We ran GGA-PBEsol on a Mo substitutional on Ru in Ni₃RuTi₄ (P4/mmm) (1-in-4 replacement) and found that its substitution energy is 0.80 eV.
When a Br substitutional on Te in CuGaTe₄Zn₂ (I4̄2m) (1-in-16 replacement) is calculated with r2SCAN+D3(BJ)+SOC (remark: doubtful: it includes the strain energy of another functional's geometry), the substitution energy is 0.64 eV.
When a Ta substitutional on Sn in S₂Sn (I4₁/amd) (1-in-8 replacement) is calculated with PET-OMat-S (machine-learned potential), the substitution energy is -1.41 eV.
We ran BEEF-vdW on a Sc substitutional on Sr in infinite-layer CuO₂Sr (1-in-8 replacement) (remark: doubtful: it includes the strain energy of another functional's geometry) and found that its substitution energy is -1.38 eV.
When a Ga substitutional on Ir in B2 AlIr (1-in-16 replacement) is calculated with optB88-vdW (remark: doubtful: it includes the strain energy of another functional's geometry), the substitution energy is 2.75 eV.
When I substituting for Se (site 4 of 4) in In3Ga5Te4Se4 (Pm) (1 in 8) is calculated with optB88-vdW (remark: doubtful: it includes the strain energy of another functional's geometry), the substitution energy is 0.41 eV.
When a Cd substitutional on Zn in AsIn₃Te₄Zn (P1) (1-in-4 replacement) is calculated with GGA-PBEsol, the substitution energy is 0.08 eV.
We ran r2SCAN+D3(BJ)-ATM on As substituting for S in HgIn4P4S (R3m) (1 in 4) and found that its substitution energy is 1.75 eV.
When Au substituting for Zn in CaPtZnAl2 (I4mm) (1 in 9) is calculated with r²SCAN, the substitution energy is -0.91 eV.
When an Ir substitutional on Co in CaCoGa₄ (P2₁/m) (1-in-4 replacement) is calculated with HSE, the substitution energy is -1.59 eV.
When a S substitutional on O in Lu₂O₃ (R3̄c) (1-in-18 replacement) is calculated with GGA-PBEsol, the substitution energy is 3.38 eV.
When an As substitutional on Te in Hf₃S₃Se₂Te (P3m1) (1-in-4 replacement) is calculated with r2SCAN+D3(BJ) (remark: doubtful), the substitution energy is 1.01 eV.
When Ni substituting for Al in Nb3Al2C (P4132) (1 in 8) is calculated with r²SCAN, the substitution energy is 0.13 eV.
We ran LDA on a Hf substitutional on Zr in CuGeZr (Pnma) (1-in-8 replacement) (remark: doubtful: it includes the strain energy of another functional's geometry) and found that its substitution energy is 0.29 eV.
When Ir substituting for Co (6-fold site) in Hf4Co7Ge6 (Im-3m) (1 in 14) is calculated with r²SCAN, the substitution energy is -1.11 eV.
When a Ti substitutional on Mn in MnNbRu₂ (P4/mmm) (1-in-8 replacement) is calculated with GGA-PBEsol, the substitution energy is -1.38 eV.
When an In substitutional on Al in AlRh₅ (Cmmm) (1-in-6 replacement) is calculated with r²SCAN, the substitution energy is 1.35 eV.
We ran OFR2 on a Pb substitutional on Ge in β-Ge₂Mo (I4/mmm) (1-in-18 replacement) (remark: doubtful: it includes the strain energy of another functional's geometry) and found that its substitution energy is 1.95 eV.
When a Ti substitutional on In in ordered InP₀.₂₅As₀.₅Sb₀.₂₅ (I4̄2m) (1-in-16 replacement) is calculated with MACE-MPA-0+D3(BJ) (machine-learned potential), the substitution energy is 0.35 eV.
We ran PET-OMAD-S (machine-learned potential) on a Br substitutional on Te (site 3 of 3) in GeLa₆Te₅ (C2/m) (1-in-15 replacement) and found that its substitution energy is -0.08 eV.
We ran HSE on Zn substituting for Al (next to 6 Al, 3 Ta and 3 Zr) in Zr3Ta3Al2C4 (P3m1) (1 in 6) and found that its substitution energy is 0.77 eV.
We ran SCAN+rVV10 on a Pb substitutional on Al in ordered Hf₀.₅Ti₀.₅Al₂ (F4̄3m) (1-in-32 replacement) (remark: doubtful: it includes the strain energy of another functional's geometry) and found that its substitution energy is 1.97 eV.
When an In substitutional on Zn in PtTi₅Zn₂ (C2/m) (1-in-8 replacement) is calculated with HSE, the substitution energy is -0.10 eV.
When a Re substitutional on Zn in ilmenite-type GeO₃Zn (R3̄) (1-in-8 replacement) is calculated with vdW-DF2 (remark: doubtful: it includes the strain energy of another functional's geometry), the substitution energy is 4.29 eV.
When a Cd substitutional on Sc in wolframite-type O₄ScTa (1-in-4 replacement) is calculated with HSE (remark: doubtful: the run may have ended in a false, metastable or unconverged electronic or spin state), the substitution energy is 9.38 eV.
When a Ge substitutional on N in N₂O₆Zn (Pa3̄) (1-in-8 replacement) is calculated with MACE-MPA-0 (machine-learned potential), the substitution energy is -1.52 eV.
We ran WC on a Cu substitutional on Au (next to 6 Al) in Al₅Au₅Sr₂ (Pmmm) (1-in-10 replacement) (remark: doubtful: it includes the strain energy of another functional's geometry) and found that its substitution energy is 0.84 eV.
When an As substitutional on In in InN (1-in-24 replacement) is calculated with r2SCAN+D4, the substitution energy is 2.08 eV.
We ran r²SCAN on an As substitutional on Se (next to 6 Sn) in Se₃Sn₂Sr (P3̄m1) (1-in-12 replacement) and found that its substitution energy is 1.36 eV.
When an O substitutional on S (site 3 of 4) in ordered TaW₀.₅Mo₀.₅S₄ (Imm2) (1-in-16 replacement) is calculated with r²SCAN (remark: doubtful: it includes the strain energy of another functional's geometry), the substitution energy is -2.13 eV.
We ran r2SCAN+SOC on a Cd substitutional on Mg in Au₂BaCaMg (I4̄m2) (1-in-5 replacement) (remark: doubtful: it includes the strain energy of another functional's geometry) and found that its substitution energy is -0.14 eV.
When Au substituting for Pt (site 1 of 2) in Pt4Cu3 (R3) (1 in 16) is calculated with WC (remark: doubtful: it includes the strain energy of another functional's geometry), the substitution energy is 0.33 eV.